Calculations on the surface step Ru(acac)3* → Ru(CH3C(O)CHC(CH2)O)(acac)2* + H* on a slab of Ru(0001) carrying 15.7 preadsorbed Si atoms per nm² (1.59 nm² cell, acac: acetylacetonate) with optB88-vdW//rev-vdW-DF2 (remark: the same calculation in rev-vdW-DF2 missed its lab check on clean surfaces' barriers; the search may have missed a lower arrangement of the layer; it binds differently on the clean surface; the clean surface's cell may differ in width) yield a change in transition-state energy from the clean surface, with both energies relative to the gas of 2.25 eV.
Calculations on the reaction H2O2* → 2 OH* on Rh(111) precovered with 1.3 hfac per nm² (1.57 nm² cell, hfac: hexafluoroacetylacetonate) with rev-vdW-DF2 (remark: this method missed its lab check on clean surfaces' barriers; the saddle is mainly another motion than the bond's breaking; the clean surface's value is doubtful; the clean surface's cell may differ in width) yield a change in transition-state energy from the clean surface, with both energies relative to the gas of -0.41 eV.
With r²SCAN+rVV10//rev-vdW-DF2, we obtain for the reaction Mo((CH3)3CN)2Cl2* → Mo((CH3)3CN)Cl2* + (CH3)3CN* on Mo(110) precovered with 24.0 B per nm² (1.75 nm² cell) (remark: the same calculation in rev-vdW-DF2 missed its lab check on clean surfaces' barriers; the barrier may be far too high, as the path may not begin at the reactant's lowest pose; the search may have missed a lower arrangement of the layer; the clean surface was searched harder than the layer) a change in transition-state energy from the clean surface, with both energies relative to the gas of 4.47 eV.
Calculations on the splitting of surface-bound MoF5 into adsorbed MoF4 and one fluorine adatom on the silicon-terminated (112) face of tetragonal MoSi2 precovered with 6.5 chlorine atoms per square nanometer (1.24 nm² cell) with rev-vdW-DF2 (remark: this method missed its lab check on clean surfaces' barriers; the surface itself rearranges; the layer rearranges into a higher form than its reference, and a lower one may exist; may include a further rebuilding of the surface; it binds differently on the clean surface) yield a change in transition-state energy from the clean surface, with both energies relative to the gas of 1.85 eV.